Computed values

crystal	case	functional	remark	result
H-passivated 2×1 Si(100) surface with each dimer atom capped by a single H	one impact of a neutral 25 eV Ar atom, incident at 0° to the surface normal, trajectory 0.35 Å from H (height 1.4 Å above the top) and 0.28 Å from a top-level Si, 0 K slab	r2SCAN molecular dynamics	not checked against measurements; not converged with the k-mesh; one trajectory, not a mean	broken-bond count in the slab among the atoms that remain, after relaxation 7; newly formed bond count in the slab among the atoms that remain, after relaxation 9
unsupported monolayer h-BN	one impact of a neutral 35 eV Ar atom, incident along the normal, on a line that passes 0.71 Å from B at the top and 0.73 Å from N at the top, slab at 0 K	r2SCAN molecular dynamics	not checked against measurements; one trajectory, not a mean	N_broken (slab bonds, final) 0.00